First-principles data

[ωB97M-V//ωB97X-D3(BJ)] the gas-phase ion-pair formation e⁻ + SiH3(iPr-amd) → SiH2(iPr-amd)⁺ + H⁻ + e⁻, iPr-amd: N,N'-diisopropylacetamidinato (remark: not checked against measurements): E_th (thermochemical, 0 K) = 7.13 eV
[ωB97M-V//ωB97X-D3(BJ)] gas-phase EI fragmentation FeF2(CO) + e⁻ → [FeF(CO)]⁺ + F + 2e⁻ (remark: not checked against measurements): E_th (thermochemical, 0 K) = 12.82 eV
[PBE0-D3(BJ)//ωB97X-D3(BJ)] gas-phase dissociative ionization e⁻ + Cu(OMe) → Cu + OCH3⁺ (rearranged) + 2 e⁻ (remark: not checked against measurements): E_th (thermochemical, 0 K) = 9.60 eV
[PBE0-D3(BJ)//ωB97X-D3(BJ)] gas-phase dissociative ionization e⁻ + Ru(PhEt)(dmbd) → Ru(PhEt) + dmbd⁺ + 2 e⁻, PhEt: ethylbenzene, dmbd: 2,3-dimethylbutadiene (remark: not checked against measurements; the double hybrid and the other functionals disagree): E_th (thermochemical, 0 K) = 11.90 eV
[r²SCAN-D4//ωB97X-D3(BJ)] gas-phase dissociative electron attachment e⁻ + Hf(MeCp)Me → HfMe + MeCp⁻ (remark: not checked against measurements): E_th (thermochemical, 0 K) = 2.78 eV
[CCSD(T)//ωB97X-D3(BJ)] the gas-phase dissociative electron attachment e⁻ + TaEtCl2 → TaCl2⁻ + C2H5 (remark: not checked against measurements; a ground state's spin is unsure): E_th (thermochemical, 0 K) = 1.20 eV
[PBE0-D3(BJ)//ωB97X-D3(BJ)] gas-phase EI fragmentation MnOF + e⁻ → [MnO]⁺ + F + 2e⁻ (remark: not checked against measurements): E_th (thermochemical, 0 K) = 13.35 eV
[ωB97M-V//ωB97X-D3(BJ)] gas-phase dissociative electron attachment e⁻ + nBu → nPr⁻ + CH2, parent molecule: butyl radical (remark: not checked against measurements): E_th (thermochemical, 0 K) = 4.27 eV
[ωB97M-V//ωB97X-D3(BJ)] ion-pair process e⁻ + GaCl2(NH3) → [GaCl2]⁻ + [NH3]⁺ + e⁻ (gas phase) (remark: not checked against measurements): E_th (thermochemical, 0 K) = 7.92 eV
[PBE0-D3(BJ)//ωB97X-D3(BJ)] gas-phase dissociative electron attachment e⁻ + CuH(acac) → CuH⁻ + acac, acac: acetylacetonato (remark: not checked against measurements): E_th (thermochemical, 0 K) = 2.16 eV
[r²SCAN-D4//ωB97X-D3(BJ)] gas-phase ion-pair formation e⁻ + SiMe2F(NHSiMe3) → SiMe2F⁻ + NHSiMe3⁺ (rearranged) + e⁻ (remark: not checked against measurements): E_th (thermochemical, 0 K) = 9.66 eV
[CCSD(T)//ωB97X-D3(BJ)] dipolar dissociation (DD) channel e⁻ + GeH3Cl → H⁻ + [GeH2Cl]⁺ + e⁻ (gas phase) (remark: not checked against measurements): E_th (thermochemical, 0 K) = 10.80 eV